First-principles data

formula & symmetry & method & average DOS within approximately ±0.2 eV of the Fermi level [states/eV per atom] & Fermi-surface average of v$_{F}$ [10⁵ m/s] \\
\hline
cubic CN & F$\bar{4}$3m & HSE06 & 0.488 & 7.376 \\